Calculated properties

When a loss peak (mostly the scissor of NH2 bonded to Si) in the infrared difference spectrum (after less before, reacting groups only, field normal to the surface, 20 cm-1 line width) of the step N-MoCl4* + NH3 → N-MoCl3(NH2)* + HCl (earlier: MoCl5 binds at N-H and loses Cl as HCl; one surface proton had also moved) on β-Si3N4(0001) surface terminated with 6.0 NH2 and 6.0 NH per nm² (computational cell 1.5 nm² in area) is calculated with r²SCAN+rVV10 (remark: not checked against measurements; the product may have lower forms), the infrared (IR) absorption intensity lost per simulation cell, as for one line of the same height is 7.3 km/mol.